{"formula": "PuIn2", "sg": "Cmmm", "xc": "DFT (r2SCAN)", "remark": "not the ground state; doubtful: it relaxed to a cell whose proportions differ from the given one's by over 8%", "DOS within ~0.4 eV of EF [states/eV per atom]": 1.278, "largest single-site spin moment (m_max) [Bohr magnetons]": 5.334}